Computed values

TiSn7O16 in Immm, Al on Ti's site, in the growth that favours it most by r2SCAN with HSE06 band edges (remark: further charges may be stable) => E_form (E_F at midgap) 1.09 eV
Sc2WO6 in No. 136, Mg atom occupying a Sc lattice site, in the growth that favours it most by r2SCAN with HSE06 band edges (remark: further charges may be stable) => E_form (E_F at midgap) 0.55 eV